Relaxed structures from a DFT study of Mn on Si's site at the 30° Shockley partial in Si (Fd-3m)

They can include metastable forms and reference structures, such as a clean host or a free molecule. Learned potentials proposed many of the starting structures, and made any amorphous part.

The defect in the dipole's cell (MnSi575, net moment 3 μB), relaxed in r2SCAN:
576
Lattice="20.5541 -18.8822 0.9265 19.5229 18.8822 -0.7957 0 0 15.3992" pbc="T T T"
Si 11.991 9.031 -0.328
Si 27.568 9.824 -0.255
Si 16.5 5.889 -0.155
Si 25.386 6.669 -0.164
Si 25.364 9.018 -0.179
Si 14.23 9.815 -0.212
Si 14.254 12.187 -0.201
Si 16.552 3.532 -0.086
Si 23.232 3.528 -0.063
Si 23.175 5.881 -0.12
Si 18.726 6.667 -0.124
Si 18.706 9.024 -0.143
Si 20.93 9.806 -0.135
Si 20.938 12.163 -0.11
Si 23.157 12.949 -0.132
Si 16.498 12.957 -0.127
Si 16.552 15.317 -0.057
Si 23.191 15.305 -0.069
Si 21.024 2.74 -0.043
Si 18.796 16.107 -0.027
Si 12.38 -0.411 0.141
Si 18.919 -0.398 0.083
Si 14.552 0.389 0.068
Si 21.126 0.386 0.066
Si 12.423 -2.778 0.268
Si 25.768 -2.748 0.251
Si 10.288 -6.034 0.441
Si 10.284 -3.726 0.438
Si 30.314 -3.462 0.406
Si 30.314 -5.85 0.481
Si 8.048 -6.726 0.56
Si 32.597 -2.746 0.634
Si 5.875 -2.772 0.671
Si 5.949 -0.392 0.847
Si 3.784 0.409 0.939
Si 39.529 -0.408 1.071
Si 37.332 0.397 1.116
Si 4.061 2.763 1.162
Si 6.331 3.53 1.241
Mn 32.785 -0.421 1.3
Si 6.376 5.895 1.317
Si 33.122 3.603 1.455
Si 33.135 5.944 1.49
Si 8.626 6.649 1.514
Si 28.705 6.715 1.625
Si 28.69 9.054 1.64
Si 10.875 9.849 1.568
Si 9.185 -0.623 1.718
Si 10.95 2.694 1.678
Si 30.922 2.847 1.711
Si 13.136 5.88 1.675
Si 26.51 5.893 1.749
Si 15.355 9.033 1.725
Si 13.174 3.517 1.759
Si 26.558 3.539 1.806
Si 19.844 5.88 1.81
Si 15.366 6.67 1.752
Si 22.062 6.663 1.804
Si 22.039 9.016 1.787
Si 17.588 9.811 1.776
Si 24.255 9.799 1.754
Si 24.254 12.148 1.775
Si 17.604 12.171 1.8
Si 19.834 12.954 1.822
Si 24.491 0.388 1.949
Si 17.682 2.744 1.861
Si 24.358 2.742 1.862
Si 19.9 3.525 1.87
Si 19.882 15.312 1.891
Si 22.109 16.106 1.879
Si 15.6 -0.4 2.042
Si 22.283 -0.401 1.981
Si 28.905 -0.371 1.986
Si 11.246 0.368 2.037
Si 17.805 0.391 2.004
Si 17.956 -16.117 2.102
Si 20.183 -15.32 2.081
Si 20.182 -3.535 2.112
Si 15.727 -2.754 2.129
Si 22.401 -2.754 2.117
Si 20.236 -12.963 2.154
Si 15.822 -12.157 2.21
Si 22.467 -12.179 2.167
Si 15.823 -9.808 2.234
Si 22.486 -9.819 2.196
Si 18.038 -9.025 2.195
Si 24.719 -9.04 2.241
Si 18.017 -6.672 2.181
Si 24.712 -6.678 2.219
Si 13.571 -5.905 2.246
Si 20.235 -5.89 2.169
Si 13.528 -3.552 2.194
Si 26.918 -3.526 2.212
Si 26.945 -5.89 2.293
Si 9.169 -2.883 2.329
Si 29.148 -2.704 2.286
Si 29.2 -9.849 2.396
Si 11.389 -9.065 2.357
Si 11.376 -6.727 2.376
Si 31.443 -6.646 2.446
Si 6.942 -5.956 2.503
Si 6.96 -3.617 2.546
Si 30.963 0.626 2.508
Si 33.679 -5.853 2.619
Si 33.713 -3.456 2.659
Si 7.254 0.366 2.695
Si 35.988 -2.744 2.789
Si 2.711 -0.407 2.856
Si 0.52 0.4 2.906
Si 36.17 -0.38 3.004
Si 7.476 2.706 3.149
Si 33.998 0.511 3.207
Si 34.192 2.844 3.373
Si 32.03 6.718 3.438
Si 9.748 3.434 3.534
Si 9.753 5.826 3.472
Si 11.991 9.035 3.52
Si 29.797 3.724 3.584
Si 29.789 6.031 3.566
Si 11.988 6.652 3.571
Si 14.224 9.834 3.627
Si 27.583 9.811 3.592
Si 14.239 12.213 3.636
Si 14.319 2.736 3.725
Si 27.662 2.767 3.736
Si 16.495 5.884 3.693
Si 23.186 5.881 3.727
Si 18.722 6.665 3.725
Si 25.396 6.673 3.68
Si 18.706 9.023 3.703
Si 25.37 9.023 3.668
Si 20.931 9.807 3.713
Si 20.944 12.165 3.735
Si 16.486 12.969 3.719
Si 23.167 12.95 3.714
Si 21.031 2.74 3.803
Si 16.545 3.526 3.765
Si 23.24 3.526 3.783
Si 16.531 15.331 3.789
Si 23.213 15.308 3.774
Si 18.776 16.111 3.824
Si 18.961 -0.396 3.919
Si 25.539 -0.4 3.92
Si 14.441 0.386 3.948
Si 21.167 0.388 3.901
Si 27.718 0.399 3.863
Si 21.271 -16.116 3.997
Si 23.514 -15.322 4.02
Si 19.06 -2.75 4.027
Si 12.228 -0.429 4.047
Si 16.89 -15.294 4.057
Si 23.574 -12.962 4.095
Si 16.92 -12.943 4.12
Si 19.139 -12.164 4.089
Si 19.148 -9.809 4.117
Si 21.371 -9.03 4.118
Si 21.353 -6.674 4.103
Si 16.904 -5.891 4.107
Si 23.579 -5.897 4.128
Si 16.851 -3.539 4.053
Si 23.532 -3.54 4.063
Si 12.416 -2.774 4.124
Si 25.755 -2.748 4.101
Si 25.817 -12.187 4.158
Si 25.843 -9.819 4.179
Si 14.714 -9.028 4.17
Si 14.694 -6.679 4.159
Si 28.094 -6.657 4.246
Si 12.509 -9.833 4.253
Si 28.084 -9.038 4.294
Si 10.245 -5.914 4.296
Si 30.331 -5.83 4.34
Si 10.226 -3.554 4.301
Si 30.346 -3.439 4.279
Si 8.046 -6.725 4.41
Si 5.917 -2.792 4.512
Si 32.623 -2.692 4.625
Si 6.129 -0.43 4.633
Si 3.921 0.391 4.739
Si 39.459 -0.402 4.934
Si 30.9 0.656 4.906
Si 37.254 0.405 4.988
Si 4.081 2.755 5
Si 32.96 -0.37 5.106
Si 6.344 3.519 5.074
Si 6.384 5.888 5.157
Si 33.123 3.66 5.312
Si 30.921 2.921 5.449
Si 33.135 5.986 5.357
Si 8.63 6.646 5.358
Si 10.874 9.845 5.419
Si 10.923 2.68 5.542
Si 13.127 5.87 5.526
Si 28.696 6.729 5.526
Si 28.687 9.064 5.516
Si 13.159 3.501 5.612
Si 26.501 5.9 5.606
Si 15.36 6.666 5.597
Si 22.064 6.662 5.649
Si 15.352 9.033 5.563
Si 22.039 9.015 5.633
Si 17.587 9.809 5.62
Si 24.254 9.796 5.602
Si 24.251 12.145 5.627
Si 17.605 12.17 5.638
Si 17.688 2.743 5.706
Si 24.348 2.745 5.72
Si 19.904 3.526 5.716
Si 26.545 3.547 5.656
Si 19.848 5.88 5.655
Si 19.837 12.953 5.664
Si 19.889 15.312 5.728
Si 22.118 16.107 5.715
Si 15.635 -0.401 5.846
Si 28.947 -0.355 5.758
Si 17.832 0.391 5.824
Si 24.451 0.391 5.841
Si 20.178 -15.319 5.937
Si 22.254 -0.402 5.858
Si 17.947 -16.114 5.964
Si 20.233 -12.961 6.006
Si 22.463 -12.174 6.02
Si 22.486 -9.815 6.047
Si 18.041 -9.02 6.048
Si 18.016 -6.668 6.036
Si 20.233 -5.889 6.022
Si 13.535 -3.555 6.042
Si 20.179 -3.535 5.965
Si 15.733 -2.754 5.97
Si 22.396 -2.754 5.97
Si 11.092 0.348 5.987
Si 15.828 -12.143 6.062
Si 15.825 -9.797 6.088
Si 24.72 -9.035 6.093
Si 24.714 -6.672 6.069
Si 13.577 -5.907 6.089
Si 26.948 -5.881 6.142
Si 26.917 -3.514 6.063
Si 29.151 -2.691 6.135
Si 29.201 -9.853 6.244
Si 11.388 -9.065 6.184
Si 11.379 -6.729 6.177
Si 31.445 -6.653 6.303
Si 9.145 -2.875 6.307
Si 6.937 -5.96 6.357
Si 6.944 -3.623 6.423
Si 33.689 -5.887 6.494
Si 33.726 -3.516 6.564
Si 2.765 -0.405 6.643
Si 7.093 0.393 6.645
Si 35.99 -2.758 6.659
Si 0.567 0.399 6.703
Si 36.156 -0.396 6.927
Si 9.143 -0.622 6.959
Si 7.447 2.723 7.018
Si 33.957 0.428 7.085
Si 34.16 2.791 7.198
Si 9.745 5.829 7.325
Si 32.023 6.738 7.302
Si 9.732 3.441 7.389
Si 29.837 3.583 7.436
Si 29.822 5.935 7.42
Si 11.984 6.648 7.421
Si 11.992 9.028 7.369
Si 27.567 9.827 7.447
Si 16.501 5.887 7.536
Si 25.384 6.671 7.535
Si 18.707 9.023 7.549
Si 25.363 9.02 7.521
Si 14.232 9.809 7.479
Si 14.259 12.176 7.489
Si 14.333 2.736 7.571
Si 27.656 2.773 7.582
Si 16.553 3.531 7.609
Si 23.229 3.53 7.636
Si 23.174 5.882 7.579
Si 18.727 6.666 7.571
Si 20.931 9.805 7.561
Si 20.939 12.162 7.583
Si 23.159 12.948 7.564
Si 16.501 12.951 7.567
Si 16.56 15.31 7.635
Si 23.193 15.304 7.626
Si 27.822 0.425 7.68
Si 21.022 2.74 7.656
Si 18.802 16.105 7.67
Si 21.286 -16.117 7.839
Si 12.381 -0.411 7.841
Si 18.919 -0.397 7.782
Si 25.62 -0.395 7.753
Si 14.554 0.389 7.767
Si 21.124 0.387 7.764
Si 16.861 -15.311 7.911
Si 23.527 -15.325 7.859
Si 23.579 -12.966 7.938
Si 19.132 -12.172 7.941
Si 16.843 -3.535 7.906
Si 23.532 -3.536 7.913
Si 19.051 -2.75 7.879
Si 16.909 -12.955 7.973
Si 25.822 -12.195 8.002
Si 19.146 -9.815 7.967
Si 25.844 -9.826 8.027
Si 14.708 -9.027 8.024
Si 21.37 -9.032 7.969
Si 14.684 -6.678 8.014
Si 21.355 -6.675 7.952
Si 16.895 -5.888 7.96
Si 23.581 -5.894 7.978
Si 12.423 -2.779 7.967
Si 25.757 -2.746 7.951
Si 12.491 -9.803 8.112
Si 28.083 -9.043 8.142
Si 28.087 -6.662 8.095
Si 10.289 -6.036 8.142
Si 10.285 -3.727 8.139
Si 30.327 -3.446 8.135
Si 30.322 -5.838 8.192
Si 8.048 -6.724 8.26
Si 5.877 -2.775 8.367
Si 32.598 -2.714 8.497
Si 5.949 -0.393 8.539
Si 3.784 0.409 8.627
Si 39.558 -0.41 8.758
Si 37.372 0.397 8.805
Si 4.061 2.762 8.86
Si 6.33 3.527 8.94
Si 32.817 -0.379 8.991
Si 6.375 5.892 9.015
Si 33.116 3.613 9.163
Si 33.133 5.952 9.199
Si 8.625 6.644 9.212
Si 28.695 6.732 9.34
Si 28.685 9.066 9.349
Si 10.875 9.835 9.266
Si 9.183 -0.624 9.415
Si 10.949 2.692 9.377
Si 30.908 2.881 9.385
Si 13.136 5.877 9.372
Si 15.37 6.66 9.446
Si 15.362 9.018 9.413
Si 13.174 3.514 9.458
Si 26.546 3.548 9.51
Si 19.844 5.881 9.509
Si 26.503 5.901 9.453
Si 22.061 6.664 9.504
Si 22.038 9.017 9.486
Si 17.592 9.803 9.471
Si 24.254 9.799 9.454
Si 24.253 12.148 9.474
Si 17.612 12.162 9.492
Si 19.84 12.949 9.518
Si 17.682 2.745 9.561
Si 24.349 2.746 9.565
Si 19.9 3.526 9.57
Si 19.892 15.306 9.585
Si 22.116 16.104 9.575
Si 15.601 -0.399 9.742
Si 22.27 -0.401 9.686
Si 28.831 -0.377 9.668
Si 11.245 0.366 9.736
Si 17.807 0.393 9.705
Si 24.472 0.392 9.658
Si 17.966 -16.117 9.801
Si 20.19 -15.32 9.78
Si 20.178 -3.536 9.813
Si 15.728 -2.752 9.829
Si 22.395 -2.754 9.817
Si 20.239 -12.963 9.853
Si 15.822 -12.155 9.915
Si 22.469 -12.18 9.867
Si 15.822 -9.807 9.937
Si 22.486 -9.82 9.896
Si 18.038 -9.025 9.896
Si 24.718 -9.042 9.94
Si 18.016 -6.672 9.881
Si 24.708 -6.68 9.918
Si 13.572 -5.903 9.948
Si 20.233 -5.89 9.869
Si 13.529 -3.55 9.895
Si 26.901 -3.529 9.915
Si 26.939 -5.893 9.993
Si 9.168 -2.883 10.029
Si 29.125 -2.708 9.992
Si 30.894 0.615 9.976
Si 29.199 -9.856 10.094
Si 11.387 -9.059 10.067
Si 11.376 -6.722 10.081
Si 31.45 -6.665 10.146
Si 6.941 -5.956 10.204
Si 6.959 -3.617 10.245
Si 33.702 -5.915 10.331
Si 33.75 -3.552 10.392
Si 7.249 0.364 10.393
Si 36.017 -2.78 10.494
Si 2.727 -0.409 10.55
Si 0.542 0.397 10.597
Si 36.297 -0.426 10.715
Si 34.134 0.374 10.815
Si 7.474 2.704 10.848
Si 34.2 2.753 11.03
Si 32.032 6.708 11.149
Si 9.746 3.429 11.233
Si 9.751 5.82 11.171
Si 11.992 9.022 11.219
Si 29.797 3.713 11.279
Si 29.79 6.023 11.267
Si 11.987 6.643 11.27
Si 14.236 9.791 11.325
Si 27.58 9.814 11.301
Si 14.265 12.151 11.329
Si 14.319 2.736 11.426
Si 27.657 2.769 11.433
Si 16.495 5.884 11.394
Si 23.183 5.882 11.43
Si 18.722 6.665 11.425
Si 25.393 6.675 11.386
Si 18.706 9.022 11.404
Si 25.367 9.025 11.372
Si 20.93 9.806 11.413
Si 20.944 12.164 11.436
Si 16.501 12.94 11.418
Si 23.167 12.95 11.415
Si 21.03 2.742 11.506
Si 16.545 3.526 11.465
Si 23.238 3.528 11.488
Si 16.559 15.298 11.487
Si 23.214 15.308 11.476
Si 18.796 16.1 11.523
Si 18.96 -0.395 11.624
Si 25.531 -0.4 11.626
Si 14.441 0.387 11.648
Si 21.166 0.389 11.61
Si 27.704 0.402 11.566
Si 21.275 -16.118 11.696
Si 23.516 -15.323 11.72
Si 19.059 -2.749 11.728
Si 12.227 -0.428 11.747
Si 16.882 -15.32 11.752
Si 16.916 -12.962 11.819
Si 23.574 -12.964 11.794
Si 19.135 -12.174 11.788
Si 19.144 -9.817 11.817
Si 21.368 -9.035 11.818
Si 21.349 -6.678 11.802
Si 16.904 -5.892 11.808
Si 23.575 -5.9 11.828
Si 16.85 -3.539 11.754
Si 23.523 -3.543 11.763
Si 12.415 -2.773 11.825
Si 25.742 -2.749 11.801
Si 25.816 -12.191 11.858
Si 25.842 -9.824 11.878
Si 14.713 -9.029 11.873
Si 14.693 -6.68 11.861
Si 28.09 -6.666 11.942
Si 12.511 -9.839 11.96
Si 28.082 -9.045 11.991
Si 10.243 -5.91 12
Si 30.328 -5.85 12.032
Si 10.224 -3.55 12.002
Si 30.343 -3.462 11.969
Si 8.044 -6.722 12.115
Si 5.917 -2.792 12.213
Si 32.633 -2.753 12.305
Si 6.129 -0.43 12.336
Si 3.92 0.39 12.444
Si 30.957 0.596 12.434
Si 39.514 -0.415 12.637
Si 33.012 -0.433 12.699
Si 37.33 0.388 12.686
Si 4.08 2.753 12.701
Si 6.343 3.517 12.774
Si 6.383 5.885 12.857
Si 33.143 3.58 12.993
Si 33.145 5.927 13.048
Si 30.938 2.847 13.106
Si 8.629 6.641 13.058
Si 10.872 9.833 13.116
Si 10.922 2.68 13.243
Si 13.126 5.869 13.228
Si 28.703 6.714 13.232
Si 28.69 9.054 13.219
Si 13.158 3.501 13.313
Si 26.504 5.897 13.308
Si 15.361 6.662 13.304
Si 15.354 9.026 13.274
Si 22.037 9.016 13.336
Si 17.589 9.805 13.326
Si 24.252 9.797 13.305
Si 24.249 12.146 13.33
Si 17.609 12.164 13.348
Si 29.002 -0.363 13.413
Si 17.686 2.745 13.409
Si 24.353 2.743 13.422
Si 19.902 3.527 13.418
Si 26.551 3.544 13.359
Si 19.846 5.882 13.357
Si 22.062 6.663 13.352
Si 19.839 12.951 13.369
Si 19.893 15.308 13.435
Si 22.12 16.107 13.419
Si 15.633 -0.4 13.547
Si 17.829 0.393 13.527
Si 20.179 -15.322 13.637
Si 22.262 -0.402 13.566
Si 24.464 0.39 13.553
Si 17.953 -16.126 13.66
Si 20.233 -12.964 13.706
Si 22.463 -12.177 13.72
Si 22.485 -9.817 13.746
Si 18.038 -9.028 13.747
Si 18.014 -6.674 13.735
Si 20.232 -5.892 13.722
Si 13.534 -3.555 13.743
Si 20.178 -3.537 13.666
Si 15.732 -2.754 13.671
Si 22.395 -2.755 13.672
Si 11.09 0.349 13.687
Si 15.825 -12.161 13.759
Si 15.822 -9.811 13.787
Si 24.718 -9.038 13.791
Si 24.712 -6.675 13.766
Si 13.576 -5.907 13.789
Si 26.946 -5.886 13.837
Si 26.912 -3.519 13.754
Si 29.146 -2.702 13.814
Si 29.199 -9.859 13.942
Si 11.388 -9.066 13.884
Si 11.379 -6.73 13.877
Si 31.443 -6.669 13.996
Si 9.143 -2.872 14.008
Si 6.935 -5.957 14.06
Si 6.942 -3.62 14.126
Si 33.704 -5.951 14.165
Si 33.759 -3.604 14.207
Si 36.009 -2.788 14.34
Si 7.09 0.394 14.349
Si 2.768 -0.406 14.357
Si 0.572 0.395 14.422
Si 36.205 -0.427 14.586
Si 9.141 -0.62 14.662
Si 33.997 0.302 14.708
Si 7.447 2.724 14.719
Si 34.152 2.701 14.901
Si 9.745 5.83 15.027
Si 32.032 6.715 14.985
Si 9.732 3.442 15.09
Si 29.87 3.521 15.125
Si 29.84 5.889 15.111
Si 11.983 6.651 15.123
Si 14.332 2.737 15.272
Si 27.673 2.76 15.277
Si 27.898 0.418 15.373
Si 21.284 -16.119 15.541
Si 25.671 -0.396 15.453
Si 16.844 -15.341 15.606
Si 23.525 -15.327 15.561
Si 23.578 -12.967 15.638
Si 19.125 -12.183 15.639
Si 16.842 -3.537 15.605
Si 23.539 -3.535 15.612
Si 19.051 -2.751 15.579
Si 16.901 -12.976 15.67
Si 25.821 -12.198 15.702
Si 19.143 -9.822 15.667
Si 25.841 -9.829 15.726
Si 14.708 -9.033 15.72
Si 21.368 -9.035 15.668
Si 14.683 -6.683 15.712
Si 21.356 -6.676 15.652
Si 16.894 -5.891 15.658
Si 23.584 -5.894 15.677
Si 12.494 -9.82 15.802
Si 28.08 -9.049 15.84
Si 28.081 -6.67 15.79
